Computed values

At the DFT-r2SCAN level, Cd5PbSe6 [R3, no. 146] shows a lattice parameter along the a axis of 7.722 Å and a unit-cell edge length c of 21.16 Å. At the DFT-r2SCAN level, CaRh2GaSi [I4mm] shows a lattice parameter along the a axis of 4.153 Å and a unit-cell edge length c of 10.07 Å. According to DFT-r2SCAN, Ca2AgAl7 [P4mm] has a lattice parameter along the a axis of 4.209 Å and a unit-cell edge length c of 11.63 Å. According to DFT-r2SCAN, In2PAs [R3, no. 146] has a lattice parameter along the a axis of 10.39 Å and a unit-cell edge length c of 12.72 Å. At the DFT-r2SCAN level, MgRh2Si [Fm-3m] shows a lattice parameter along the a axis of 5.952 Å, a volumetric mass density of 8.136 g/cm^3, a mean NN distance of 2.577 Å and a minimum nearest-neighbour distance of 2.577 Å. According to DFT-r2SCAN, a substitutional sodium impurity at the rubidium site (9-fold site) in RbBr4 [P1, no. 1] (1 in 6) has a lattice parameter along the a axis of 5.882 Å, a b of 7.643 Å, a unit-cell edge length c of 8.704 Å, a mean dopant-site bond length (CN = 9) of 3.385 Å and a relative variation of the volume per atom of -1.442 %. According to DFT-r2SCAN, a substitutional carbon impurity at the germanium site (site 8 of 11) in Sn3Ge11Si2 [P3m1, no. 156] (1 in 33) has a lattice parameter along the a axis of 4.072 Å, a unit-cell edge length c of 26.81 Å, a mean dopant-site bond length (CN = 4) of 2.104 Å and a relative variation of the volume per atom of -2.352 %. At the DFT-HSE06 level, monoclinic CoBa2Si2O7 shows a lattice parameter along the a axis of 8.468 Å, a b of 10.76 Å and a unit-cell edge length c of 8.487 Å.